Simulation summary

AlGaNP (P3m1, no. 156) by DFT-PBEsol → lowest optical phonon frequency at Γ (imaginary shown as negative) 109.3 cm-1
zinc-blende AsGa, +4.5% shear deformation between [001] and [110] by AM05 → lowest optical phonon frequency at Γ (imaginary shown as negative) 259.8 cm-1
AuPd$_3$ (I4/mmm, no. 139), at a pressure of 8 GPa by optB88-vdW → lowest optical phonon frequency at Γ (imaginary shown as negative) 129.9 cm-1
Ba$_2$O$_5$RbTa (Immm, no. 71), under biaxial strain of +1.6% in the (010) plane by r2SCAN+D3(BJ) → lowest optical phonon frequency at Γ (imaginary shown as negative) -45.89 cm-1, mean clamped-ion dielectric constant 3.854, long-wavelength index of refraction (isotropic average) 1.963
BeHgS$_3$Te$_2$Zn$_3$ (Cm, no. 8) by DFT-r2SCAN → lowest optical phonon frequency at Γ (imaginary shown as negative) 23.82 cm-1
Ba2Rh (Fm-3m) by PET-OMat-S (machine-learned potential) → lowest optical phonon frequency at Γ (imaginary shown as negative) 73.50 cm-1
CrF$_6$Ge (R$\bar{3}$, no. 148) by DFT-r2SCAN (remark: doubtful: this method may have relaxed the cell to another structure than the given one) → lowest optical phonon frequency at Γ (imaginary shown as negative) 101.5 cm-1
Ba$_2$LaO$_6$Ru (R$\bar{3}$, no. 148), ε_[0001] = +2%, uniaxial by DFT-PBEsol (remark: not the ground state) → lowest optical phonon frequency at Γ (imaginary shown as negative) -36.65 cm-1